{"formula": "beta-Si3N4", "sg": "P63/m", "case": "Ti on Si's site next to interstitial H, charge -2, Cs symmetry, local vibrational mode: the 7th highest of 7, mostly of atoms other than the defect's H, in a phonon gap", "xc": "r²SCAN", "fractional contribution to the mode's kinetic energy from the larger contributor of 2 nitrogen atoms 2.14 Å from the defect's hydrogen": 0.13, "proportion of the vibrational mode's kinetic energy carried by an N neighbour 2.14 Å away from the H of the defect (lesser share of 2 such neighbours)": 0.12, "fraction of the mode's kinetic energy on a Si atom 1.75 Å from the defect's H atom": 0.10, "fraction of the mode's kinetic energy on a Si atom 1.74 Å from the defect's H atom": 0.10, "mode kinetic energy fraction on the larger contributor of 2 nearby Si atoms": 0.07, "fractional contribution of a nearby silicon atom to the kinetic energy of the mode (lesser of 2 such contributions)": 0.07}
{"formula": "silicon-I", "case": "complex of N in an interstitial position and N in an interstitial position, charge 0, C2h symmetry, local vibrational mode: the 7th highest of 8, mostly of atoms other than the defect's N and N", "xc": "r²SCAN", "3rd highest kinetic energy distribution (KED) fraction among the 4 silicon atoms 1.73 Å from the defect's nitrogen": 0.05, "kinetic energy fraction of the mode localized on the 4th largest contributor of the 4 Si neighbors at 1.73 Å from the defect N": 0.05}
{"formula": "α-quartz silica", "sg": "P3_221, #154", "case": "complex of F substituting for O and C substituting for Si, charge +1, C1 symmetry, local vibrational mode: the highest of 4", "xc": "r²SCAN", "mode kinetic energy fraction on the defect C": 0.67, "fraction of the mode's kinetic energy on one O atom 1.27 Å from the defect C atom": 0.21, "fraction of the mode's kinetic energy on one O atom 1.28 Å from the defect C atom": 0.06, "inclination to the c axis of the motion of the carbon atom in the defect [deg]": 48}
{"formula": "4H-silicon carbide", "case": "complex of N in an interstitial position and N substituting for C, 4H polytype, charge 0, Cs symmetry, local vibrational mode: the 3rd highest of 5", "xc": "r²SCAN", "kinetic energy distribution (KED) fraction for one of the two N atoms in the defect": 0.74, "greater of the fractional contributions to the mode kinetic energy from the 2 Si neighbours 1.71 Å away from the N of the defect": 0.10, "lower of the kinetic energy distribution (KED) fractions for the 2 silicon atoms 1.71 Å from the defect's nitrogen": 0.10, "angle between the c axis and the displacement of one of the two N atoms in the defect [deg]": 90}
{"formula": "monoclinic HfO2", "sg": "P21/c", "case": "In on Hf's site next to Si on Hf's site, charge -1, C1 symmetry, local vibrational mode: the highest of 2, mainly a stretch of O-Si", "xc": "r²SCAN", "fraction of the mode's kinetic energy on one O atom 1.63 Å from the defect Si atom": 0.74, "mode kinetic energy fraction on the defect Si": 0.18, "fraction of the mode's kinetic energy on one O atom 1.70 Å from the defect Si atom": 0.03}